Computed values

tetragonal In3Mg (I4/mmm) was studied in r2SCAN+rVV10, where its near-Fermi-level density of states (DOS, window half-width ≈ 0.2 eV) equals 0.378 states/eV per atom and its Fermi-surface average of v_F equals 12.90 10⁵ m/s.
CoAu5 (Cmmm) was studied in BLYP (remark: not the ground state), where its near-Fermi-level density of states (DOS, window half-width ≈ 0.2 eV) equals 0.537 states/eV per atom, its spin polarization near E_F equals -49.03 % and its maximum spin magnetic moment on a single atom equals 1.794 μ_B.
Pt3Cd (Pm-3m) (on the lattice of Pt3In) was studied in DFT (LDA), where its near-Fermi-level density of states (DOS, window half-width ≈ 0.2 eV) equals 0.889 states/eV per atom and its Fermi-surface average of v_F equals 4.442 10⁵ m/s.
Within r2SCAN+SOC, ScZr2 (I4/mmm) is found to have a near-Fermi-level density of states (DOS, window half-width ≈ 0.2 eV) of 1.565 states/eV per atom.
Within DFT (PBEsol), cubic In2La6NO (Fm-3m) (lattice parameters set to La6Al2NO values) (remark: doubtful) is found to have a near-Fermi-level density of states (DOS, window half-width ≈ 0.2 eV) of 0.530 states/eV per atom.
monoclinic CNNb4 (C2/m) was studied in DFT (r2SCAN), where its near-Fermi-level density of states (DOS, window half-width ≈ 0.2 eV) equals 0.423 states/eV per atom, its ħω_p (directional average) equals 4.956 eV and its orientationally averaged ρλ figure of merit equals 11.75 10⁻¹⁶ Ω m².
Within DFT (r2SCAN), LaZnAl (Imm2) is found to have a near-Fermi-level density of states (DOS, window half-width ≈ 0.2 eV) of 0.437 states/eV per atom.
hexagonal AsCu2Te (P-6m2) (lattice parameters set to Pd2AsTe values) was studied in SCAN, where its near-Fermi-level density of states (DOS, window half-width ≈ 0.2 eV) equals 0.530 states/eV per atom and its Fermi-surface average of v_F equals 7.198 10⁵ m/s.
rhombohedral Au4P2Sr (R-3m) was studied in DFT (PBEsol), where its near-Fermi-level density of states (DOS, window half-width ≈ 0.2 eV) equals 0.229 states/eV per atom, its arithmetic mean of the Voigt and Reuss shear moduli equals 16.52 GPa, its Young's modulus E in the Hill approximation equals 46.68 GPa, its C11 equals 139.9 GPa, its C12 equals 109.3 GPa and its C13 equals 57.20 GPa.
Within SCAN, tetragonal IrMo (P4/mmm) is found to have a near-Fermi-level density of states (DOS, window half-width ≈ 0.2 eV) of 0.466 states/eV per atom and a Fermi-surface average of v_F of 7.626 10⁵ m/s.
orthorhombic AgCu3Ru2 (Amm2) (3 GPa) was studied in AM05, where its near-Fermi-level density of states (DOS, window half-width ≈ 0.2 eV) equals 1.209 states/eV per atom.
Within DFT (LDA), tetragonal CdNi5 (P4/mmm) is found to have a near-Fermi-level density of states (DOS, window half-width ≈ 0.2 eV) of 1.502 states/eV per atom, a spin polarization near E_F of -67.98 % and a maximum spin magnetic moment on a single atom of 0.660 μ_B.
Nb5Ru (P4/mmm) (-0.8% uniaxial strain along [100]) was studied in hybrid DFT (HSE06), where its near-Fermi-level density of states (DOS, window half-width ≈ 0.2 eV) equals 0.662 states/eV per atom, its strain energy per atom equals 0.713 meV atom⁻¹ and its tension-positive uniaxial stress equals -1.354 GPa.
Within SCAN, tetragonal Pt2RhZn (P4/mmm) is found to have a near-Fermi-level density of states (DOS, window half-width ≈ 0.2 eV) of 0.699 states/eV per atom and a Fermi-surface average of v_F of 4.801 10⁵ m/s.
Within PBEsol+SOC, Mo2PtNi (Cmmm) is found to have a near-Fermi-level density of states (DOS, window half-width ≈ 0.2 eV) of 0.889 states/eV per atom.
Within r2SCAN+rVV10, trigonal Ga2HfN2Ti3 (P3m1) (lattice parameters set to HfV3Ga2N2 values) is found to have a near-Fermi-level density of states (DOS, window half-width ≈ 0.2 eV) of 0.324 states/eV per atom.
tetragonal Ga2ZnZr (P4/mmm) was studied in r2SCAN+SOC, where its near-Fermi-level density of states (DOS, window half-width ≈ 0.2 eV) equals 0.236 states/eV per atom and its Fermi-surface average of v_F equals 9.125 10⁵ m/s.
Within DFT (r2SCAN), tetragonal Lu2MgOY (P4/mmm) is found to have a near-Fermi-level density of states (DOS, window half-width ≈ 0.2 eV) of 0.487 states/eV per atom, a ħω_p (directional average) of 3.339 eV, an ab-plane unscreened plasma frequency of 3.178 eV, a c-axis Drude plasma frequency of 3.640 eV, an orientationally averaged ρλ figure of merit of 19.31 10⁻¹⁶ Ω m² and an in-plane ρ_0 × λ (⊥ c) of 21.11 10⁻¹⁶ Ω m².
Within HSE12s, tetragonal InNiSn (I4/mmm) (lattice parameters set to NiAuSn values) is found to have a near-Fermi-level density of states (DOS, window half-width ≈ 0.2 eV) of 0.226 states/eV per atom.
Within DFT (PBEsol), orthorhombic AlNb (Cmmm) is found to have a near-Fermi-level density of states (DOS, window half-width ≈ 0.2 eV) of 0.473 states/eV per atom, a Fermi-surface average of v_F of 5.250 10⁵ m/s, a ħω_p (directional average) of 5.462 eV and an orientationally averaged ρλ figure of merit of 11.39 10⁻¹⁶ Ω m².
rhombohedral Ag3Mg2Ni (R-3m) (lattice parameters set to Mg2NiCu3 values) was studied in DFT (LDA), where its near-Fermi-level density of states (DOS, window half-width ≈ 0.2 eV) equals 0.345 states/eV per atom.
Within DFT (r2SCAN), hexagonal AsCuZn (P63mc) (+2.4% (11-20) biaxial strain, out-of-plane dimension fixed) is found to have a near-Fermi-level density of states (DOS, window half-width ≈ 0.2 eV) of 0.056 states/eV per atom, a strain energy per atom of 10.31 meV atom⁻¹ and an average in-plane stress (tensile positive) of 3.671 GPa.
Within hybrid DFT (HSE06), tetragonal Hf5Ni (P4/mmm) is found to have a near-Fermi-level density of states (DOS, window half-width ≈ 0.2 eV) of 0.755 states/eV per atom.
trigonal S3Se2TeTi3 (P3m1) was studied in rVV10, where its near-Fermi-level density of states (DOS, window half-width ≈ 0.2 eV) equals 0.696 states/eV per atom.